First-principles data

r²SCAN-L gives trigonal TiRuPt2Si5 (space group P3m1, #156) an electronic density of states near the Fermi level (within about 0.2 eV) of 0.361 states/eV per atom.
BEEF-vdW gives rhombohedral Sc4AgNi2Mg (space group R-3m, #166) an electronic density of states near the Fermi level (within about 0.2 eV) of 0.853 states/eV per atom.
PBEsol gives Ba2PtPdSi4 (space group Amm2) an electronic density of states near the Fermi level (within about 0.2 eV) of 0.341 states/eV per atom.
SCAN predicts that hexagonal CaCu2Al (space group P63/mmc, #194) has an electronic density of states near the Fermi level (within about 0.2 eV) of 0.410 states/eV per atom.
PBEsol gives tetragonal TiAgSi2 (space group P4/nmm, #129) an electronic density of states near the Fermi level (within about 0.2 eV) of 0.463 states/eV per atom, a modulus of rigidity (Hill average) of 74.04 GPa, a polycrystalline Young's modulus (Hill) of 187.9 GPa, a C11 of 221.1 GPa, a C12 of 137.6 GPa and a C13 of 80.60 GPa.
PBEsol+SOC gives tetragonal CoPt3 (space group P4/nmm, #129) an electronic density of states near the Fermi level (within about 0.2 eV) of 1.329 states/eV per atom, a maximum site-projected spin moment of 1.792 μ_B and a highest atom-resolved orbital moment mL in absolute value of 0.059 μ_B. As measured, CoPt3 (Cu3Au type, Pm-3m) has an ordered moment of 1.64 μB (for Co, atomically ordered).
vdW-DF2 gives orthorhombic MnFe5Ni2 (space group Pmmm, #47) an electronic density of states near the Fermi level (within about 0.2 eV) of 1.075 states/eV per atom, an electron spin polarization in an energy window around EF of -40.95 % and a maximum site-projected spin moment of 3.087 μ_B.
HSE06 gives Co3Pd5 (space group P4/mmm) an electronic density of states near the Fermi level (within about 0.2 eV) of 0.367 states/eV per atom, an electron spin polarization in an energy window around EF of -46.69 % and a maximum site-projected spin moment of 2.439 μ_B.
WC gives monoclinic WNb6 (space group C2/m, #12) an electronic density of states near the Fermi level (within about 0.2 eV) of 1.330 states/eV per atom.
PBEsol predicts that tetragonal Ru3Co3Ni (space group I4mm, #107) ((001) biaxial strain, ε = -3%) has an electronic density of states near the Fermi level (within about 0.2 eV) of 1.326 states/eV per atom, an electron spin polarization in an energy window around EF of -11.02 %, a maximum site-projected spin moment of 1.065 μ_B, an E(ε) − E(0) of 29.30 meV/atom and a ⟨σ∥⟩ (tension positive) of -14.19 GPa.
PBEsol predicts that tetragonal Ca2TaPt4Si3 (space group P-4m2, #115) has an electronic density of states near the Fermi level (within about 0.2 eV) of 0.644 states/eV per atom.
r2SCAN gives Hf2Mn3Fe (space group R-3m) an electronic density of states near the Fermi level (within about 0.2 eV) of 0.662 states/eV per atom and a maximum site-projected spin moment of 2.017 μ_B.
OFR2 predicts that trigonal NiCo4Pd (space group P3m1, #156) has an electronic density of states near the Fermi level (within about 0.2 eV) of 0.820 states/eV per atom, an electron spin polarization in an energy window around EF of -61.18 % and a maximum site-projected spin moment of 1.787 μ_B.
r2SCAN predicts that BaCu2SnGe (space group I4mm) (+2.4% biaxial strain in the (001) plane, other dimensions held) has an electronic density of states near the Fermi level (within about 0.2 eV) of 0.401 states/eV per atom, an E(ε) − E(0) of 11.91 meV/atom and a ⟨σ∥⟩ (tension positive) of 3.398 GPa.
r2SCAN gives tetragonal CoB (space group I41/amd, #141) an electronic density of states near the Fermi level (within about 0.2 eV) of 0.628 states/eV per atom.
r2SCAN gives AlYAg2 (space group Fm-3m) an electronic density of states near the Fermi level (within about 0.2 eV) of 0.343 states/eV per atom, an average vF of 7.204 10⁵ m/s, a modulus of rigidity (Hill average) of 21.57 GPa, a polycrystalline Young's modulus (Hill) of 60.02 GPa, a C11 of 112.4 GPa and a C12 of 81.88 GPa.